{"compound": "IGZO", "space_group": "P2/m", "system": "nearest-neighbor Mg_Zn–Si_Ga pair, row-ordered Ga/Zn, charge state +1", "method": "r2SCAN", "net atomic charge from Bader analysis for one Zn atom 2.8 Å from the center of the defect [e]": 1.34, "net atomic charge from Bader analysis for one Ga atom 2.8 Å from the center of the defect [e]": 1.93, "net atomic charge from Bader analysis for one O atom 3.0 Å from the center of the defect [e]": -1.29, "net atomic charge from Bader analysis for one O atom 3.1 Å from the center of the defect [e]": -1.49, "net atomic charge from Bader analysis for one O atom 3.5 Å from the center of the defect [e]": -1.37, "mean Bader charge per atom for 2 O atoms lying 3.6 Å from the defect center [e]": -1.29}
{"compound": "zinc oxide", "system": "nearest-neighbor S_O–S_O pair, charge +2, atom: Zn with 2 O at 1.85 to 1.86 Å, 2 S at 2.38 Å and 1 Zn at 2.64 Å, 2.4 Å from the defect", "method": "r2SCAN", "ground-state q_Bader(Zn) [e]": 1.14, "change in Zn Bader charge relative to the perfect crystal [e]": -0.13}